First-principles data

compound, symmetry, method, result
Sc3IrZn2, Cmmm, r²SCAN, energy width ΔE of the hyperbolic window 0.00 eV; avg. Im ε_inter for λ from 800 to 2500 nm 27
Pt4GaAl3, R3, r²SCAN, mean atoms-in-molecules (AIM) charge on Pt -1.82 e; mean atoms-in-molecules (AIM) charge on Ga 0.78 e; mean atoms-in-molecules (AIM) charge on Al 2.16 e
monoclinic Li3PuBr8, #12, r2SCAN+rVV10, shortest Li–Br distance 2.63 angstrom; shortest Pu–Br distance 2.75 angstrom
orthorhombic Zr3Co2, #71, r²SCAN, mean atoms-in-molecules (AIM) basin volume for Zr 16.3 Å^3; mean atoms-in-molecules (AIM) basin volume for Co 19.3 Å^3